Calculated properties

(010) face of orthorhombic NiSi (Pnma, b shortest), initially bare, with sulfur adsorbed at an areal density of 3.5 atoms nm⁻², reaction S(g) → S(surface), 1.13 nm² slab cell / rev-vdW-DF2//r2SCAN+rVV10 (remark: not checked against measurements; a rebuilt layer, which a real surface needn't reach; the starting surface has a lower form) / mean reaction energy between zero coverage and this coverage: -5.10 eV
initially bare Cu2O(111) after substitution of 0.8 O per nm², each by 2 Cl, reaction O(surface) + Cl2(g) → 2 Cl(surface) + 1/2 O2(g), 1.24 nm² slab cell / r2SCAN+rVV10 (remark: not checked against measurements; a rebuilt layer, which a real surface needn't reach; its electronic state is in doubt) / mean reaction energy between zero coverage and this coverage: -2.66 eV
initially bare ZrN(100), after adsorbing 4.8 O per nm², reaction H2O(g) → O(surface) + H2(g), 0.84 nm² cell / RPBE//r2SCAN+rVV10 (remark: not checked against measurements; a rebuilt layer, which a real surface needn't reach) / mean reaction energy between zero coverage and this coverage: -1.38 eV
GaAs(110) + 4.4 Br/nm² (adsorbed on the bare surface), reaction 1/2 Br2(g) → Br(surface), 1.35 nm² slab cell / r2SCAN+rVV10 (remark: this method missed its lab check on metals; a rebuilt layer, which a real surface needn't reach) / mean reaction energy between zero coverage and this coverage: -1.68 eV / interval-averaged reaction energy (coverage from 3.0/nm² to the current coverage): -1.56 eV
diamond(111), with one H on each top C atom, after replacing 18.3 H per nm² by Cl, reaction H(surface) + HCl(g) → Cl(surface) + H2(g), 0.88 nm² slab cell / RPBE//r2SCAN+rVV10 (remark: r2SCAN+rVV10 missed its lab check on metals; a rebuilt layer, which a real surface needn't reach) / mean reaction energy between zero coverage and this coverage: 2.10 eV / interval-averaged reaction energy (coverage from 13.7/nm² to the current coverage): 0.90 eV
initially clean monoclinic WO3(001) with 3.7 HCl per nm² adsorbed, reaction HCl(g) → HCl(surface, split or whole), 1.08 nm² slab cell / r2SCAN+rVV10 (remark: not checked against measurements) / mean reaction energy between zero coverage and this coverage: -0.93 eV / interval-averaged reaction energy (coverage from 2.8/nm² to the current coverage): -0.95 eV
initially clean monoclinic HfO2(-111) with 6.9 HBr per nm² adsorbed, reaction HBr(g) → HBr(surface, split or whole), 1.31 nm² slab cell / HSE06//r2SCAN+rVV10 (remark: not checked against measurements; a rebuilt layer, which a real surface needn't reach) / interval-averaged reaction energy (coverage from 5.3/nm² to the current coverage): -0.21 eV
Br-substituted H/4H-SiC(0001) (one H atop each outermost Si, 1.0 H per nm² replaced), reaction H(surface) + HBr(g) → Br(surface) + H2(g), 0.98 nm² slab cell / r2SCAN+rVV10 (remark: this method missed its lab check on metals; on the hexagonally stacked one of this polytype's two terraces) / mean reaction energy between zero coverage and this coverage: -0.96 eV
otherwise clean, siloxane-terminated (0001) surface of α-quartz SiO2 at an adsorbed HBr coverage of 3.5 nm⁻², reaction HBr(g) → HBr(surface, split or whole), 1.44 nm² slab cell / r2SCAN+rVV10 (remark: not checked against measurements; a rebuilt layer, which a real surface needn't reach) / interval-averaged reaction energy (coverage from 2.8/nm² to the current coverage): -0.74 eV
restructured form of adsorbate-free C54-TiSi2(001) after adsorbing 15.3 Br per nm², reaction Br(g) → Br(surface), 1.57 nm² slab cell / RPBE//r2SCAN+rVV10 (remark: not checked against measurements; a lower structure may exist; a rebuilt layer, which a real surface needn't reach; r2SCAN+rVV10's magnetism here may be an artefact) / mean reaction energy between zero coverage and this coverage: -2.22 eV
Si(100)-(2×1) passivated with one Br per dimer atom, in which 5.1 Br/nm² have been swapped for F, reaction Br(surface) + HF(g) → F(surface) + HBr(g), 1.18 nm² slab cell / r2SCAN+rVV10 (remark: this method missed its lab check on metals) / mean reaction energy between zero coverage and this coverage: -0.13 eV / interval-averaged reaction energy (coverage from 3.4/nm² to the current coverage): -0.08 eV
GaN(0001), with three F for every four top Ga atoms, after replacing 1.0 N per nm² by 3 F each, reaction N(surface) + 3/2 F2(g) → 3 F(surface) + 1/2 N2(g), 1.05 nm² cell / r2SCAN+rVV10 (remark: not checked against measurements; a rebuilt layer, which a real surface needn't reach; the polar slab has an unscreened field) / mean reaction energy between zero coverage and this coverage: -10.80 eV
reconstructed fluorinated h-La2O3(0001) with F, after adsorption of 3.3 HF per nm², reaction HF(g) → HF(surface, split or whole), 1.20 nm² slab cell / HSE06//r2SCAN+rVV10 (remark: not checked against measurements; a rebuilt layer, which a real surface needn't reach) / mean reaction energy between zero coverage and this coverage: -1.31 eV / interval-averaged reaction energy (coverage from 1.7/nm² to the current coverage): -1.54 eV
pristine a-Al2O3 after substitution of S for 5.4 O/nm², reaction O(surface) + H2S(g) → S(surface) + H2O(g), 1.11 nm² slab cell / HSE06//r2SCAN+rVV10 (remark: not checked against measurements; a rebuilt layer, which a real surface needn't reach; one patch of a glass that a learned potential made) / mean reaction energy between zero coverage and this coverage: 0.52 eV / interval-averaged reaction energy (coverage from 2.7/nm² to the current coverage): 0.80 eV
Ge(100)-(2×1) passivated with one H per dimer atom, in which 1.6 H/nm² have been swapped for Cl, reaction H(surface) + 1/2 Cl2(g) → Cl(surface) + 1/2 H2(g), 1.28 nm² slab cell / r2SCAN+rVV10 (remark: this method missed its lab check on metals) / mean reaction energy between zero coverage and this coverage: -1.66 eV
initially bare (110) surface of rutile SnO2 after exchanging 2.3 oxygen atoms per square nanometer for 2 fluorine atoms apiece, reaction O(surface) + 2 HF(g) → 2 F(surface) + H2O(g), 1.29 nm² slab cell / rev-vdW-DF2//r2SCAN+rVV10 (remark: not checked against measurements; sensitive to the slab's thickness) / mean reaction energy between zero coverage and this coverage: -1.75 eV / interval-averaged reaction energy (coverage from 1.6/nm² to the current coverage): -1.59 eV
rearranged form of fluorinated wurtzite ZnO(10-10), with F, after adsorbing 6.0 HF per nm², reaction HF(g) → HF(surface, split or whole), 1.34 nm² cell / rev-vdW-DF2//r2SCAN+rVV10 (remark: not checked against measurements; a rebuilt layer, which a real surface needn't reach) / mean reaction energy between zero coverage and this coverage: -0.95 eV / interval-averaged reaction energy (coverage from 4.5/nm² to the current coverage): -1.32 eV
hydroxylated monoclinic ZrO2(001), with 7.5 bridging OH per nm², after replacing 3.7 OH per nm² by Cl, reaction OH(surface) + 1/2 Cl2(g) → Cl(surface) + 1/2 O2(g) + 1/2 H2(g), 1.07 nm² cell / r2SCAN+rVV10 (remark: not checked against measurements) / mean reaction energy between zero coverage and this coverage: 1.52 eV
initially bare MgO(100) after substitution of 5.7 O per nm², each by 2 Cl, reaction O(surface) + 2 HCl(g) → 2 Cl(surface) + H2O(g), 1.41 nm² slab cell / r2SCAN+rVV10 (remark: not checked against measurements; a rebuilt layer, which a real surface needn't reach) / interval-averaged reaction energy (coverage from 2.8/nm² to the current coverage): -1.10 eV
Ag(111) slab, initially bare, with O surface coverage of 6.9 atoms per square nanometre, reaction O(g) → O(surface), 0.86 nm² slab cell / r2SCAN+rVV10 (remark: this method missed its lab check; a rebuilt layer, which a real surface needn't reach) / mean reaction energy between zero coverage and this coverage: -3.43 eV
InP(110) + 2.0 O/nm² (adsorbed on the bare surface), reaction H2O(g) → O(surface) + H2(g), 1.47 nm² slab cell / RPBE//r2SCAN+rVV10 (remark: r2SCAN+rVV10 missed its lab check on metals; a rebuilt layer, which a real surface needn't reach) / mean reaction energy between zero coverage and this coverage: -0.11 eV
β-Si3N4(0001) with 6.0 OH and 6.0 NH per nm², after replacing 0.7 OH per nm² by Br, reaction OH(surface) + HBr(g) → Br(surface) + H2O(g), 1.50 nm² cell / RPBE//r2SCAN+rVV10 (remark: not checked against measurements; the starting surface has a lower form) / mean reaction energy between zero coverage and this coverage: 0.39 eV